HfO2 (amorphous, 6.7 surface F per nm²), reaction HfCl4 → HfCl3* + Cl* at a full inhibitor layer of aniline (bound by aniline → aniline*; 3.3 per nm²), 1.19 nm² surface unit cell
functional: HSE06-D3(BJ)//r2SCAN+rVV10
remark: not checked against measurements; a surface atom is drawn up, over an unknown barrier; one patch of a glass that a learned potential made; the slab has a lower form
reaction energy (from the separated reactants to the adsorbed products): -0.75 eV

amorphous SiO2 with 4.1 OH per nm², HfCl4 adsorbed on a full inhibitor layer of phenol (bound by phenol + OH* → C6H5O* + H2O; 4.1 per nm²), 1.45 nm² cell, gas at 10 Pa
functional: transition-state theory on ωB97M-V//r2SCAN+rVV10
remark: not checked against measurements; one patch of a glass that a learned potential made; the slab has a lower form; with estimated vibrations
log10 of the equilibrium fractional coverage by the intact molecule, ignoring reactions (250 °C): -7.3

pristine W(110), H2O adsorbed on a full inhibitor layer of isopropanol (bound by iPrOH → C3H7O* + ½ H2; 4.0 per nm²), 1.48 nm² surface unit cell
functional: r2SCAN+rVV10
remark: includes a rearrangement of the surface
change in the cell's dipole moment on adsorption (positive if its positive end points outward): 0.01 e Å
change in work function on adsorption: -0.01 eV
zero-point correction to the adsorption energy: 0.09 eV
harmonic entropy of adsorption (250 °C, 1 bar): -149 J/(mol K)

TiN(100) (clean surface), reaction C8H17S* + H2 → OctSH + H* at a full inhibitor layer of 1-octanethiol (bound by OctSH → C8H17S* + ½ H2; 5.6 per nm²), 1.78 nm² supercell, gas pressure 10 Pa
functional: transition-state theory on rev-vdW-DF2//r2SCAN+rVV10
remark: r2SCAN+rVV10 missed its lab check on layers' densities and losses; a higher saddle may lie on the way
log10 of the reverse rate constant in s⁻¹ (250 °C): 12.6
log10 of the reaction probability per collision (250 °C): -16.1